When Mo2SbAs3O12 (Pm) is calculated with r2SCAN, the shear modulus μ is 32 GPa and the Young modulus is 79 GPa.

We ran r2SCAN on C₅NbZr₄ (R3̄m, rhombohedral) and found that its shear modulus μ is 184 GPa and its Young modulus is 442 GPa.

We ran r2SCAN on Na2LiBe2F7 (P-421m) and found that its shear modulus μ is 17 GPa and its Young modulus is 44 GPa.

When La2SbO (P4/nmm) is calculated with r2SCAN, the shear modulus μ is 35 GPa and the Young modulus is 91 GPa.

When ordered Sn₀.₇₅Ge₀.₂₅O₂ (Immm, orthorhombic) is calculated with r2SCAN, the shear modulus μ is 102 GPa and the Young modulus is 264 GPa.

We ran r2SCAN on In₅P₃Te₃ (Pc, monoclinic) and found that its shear modulus μ is 23 GPa and its Young modulus is 59 GPa.

We ran r2SCAN on Ba₆Mg₂₃ (Fm3̄m, cubic) and found that its shear modulus μ is 17 GPa and its Young modulus is 43 GPa.

When Ag2Mo2O7 (P-1) is calculated with r2SCAN, the shear modulus μ is 18 GPa and the Young modulus is 47 GPa.

When chalcopyrite CuAlSe2 (I-42d) is calculated with r2SCAN, the shear modulus μ is 32 GPa and the Young modulus is 83 GPa.

When Y3InN (Pm-3m) is calculated with r2SCAN, the shear modulus μ is 70 GPa and the Young modulus is 167 GPa.

We ran r2SCAN on Hf₅N₆Sc (C2/m, monoclinic) and found that its shear modulus μ is 174 GPa and its Young modulus is 431 GPa.

When As₃SeTi₂ (P4mm, tetragonal) is calculated with r2SCAN, the shear modulus μ is 60 GPa and the Young modulus is 153 GPa.

We ran r2SCAN on IrO₄Sr₂ (I4/mmm, tetragonal) and found that its shear modulus μ is 68 GPa and its Young modulus is 178 GPa.

We ran r²SCAN+rVV10 on HgCdSeS (R3m) and found that its shear modulus μ is 14 GPa and its Young modulus is 39 GPa.

When PPt₈Sr₂ (Amm2, orthorhombic) is calculated with r2SCAN, the shear modulus μ is 62 GPa and the Young modulus is 163 GPa.

When ordered Mg₀.₂₅Zn₀.₇₅Se (P4̄3m, cubic) is calculated with r²SCAN+rVV10, the shear modulus μ is 25 GPa and the Young modulus is 67 GPa.

When LaRuSi₃ (I4mm, tetragonal) is calculated with PBEsol, the shear modulus μ is 67 GPa and the Young modulus is 170 GPa.

When Au₄Si (I4̄2m, tetragonal) is calculated with r2SCAN, the shear modulus μ is 27 GPa and the Young modulus is 76 GPa.

We ran r2SCAN on CrAsO4 (Pnma) and found that its shear modulus μ is 65 GPa and its Young modulus is 163 GPa.

When Zr3TaC3N (R3m) is calculated with r2SCAN, the shear modulus μ is 189 GPa and the Young modulus is 457 GPa.

When Ag₂O₄Se (Fddd, orthorhombic) is calculated with r²SCAN+rVV10, the shear modulus μ is 10 GPa and the Young modulus is 30 GPa.

We ran r²SCAN+rVV10 on Ba₂BiSn₂ (Cmmm, orthorhombic) and found that its shear modulus μ is 17 GPa and its Young modulus is 45 GPa.

When MoZn₆ (C2/m, monoclinic) is calculated with r2SCAN, the shear modulus μ is 46 GPa and the Young modulus is 121 GPa.

When ordered ZrGe₀.₅Si₁.₅ (C222₁, orthorhombic) is calculated with r2SCAN, the shear modulus μ is 98 GPa and the Young modulus is 235 GPa.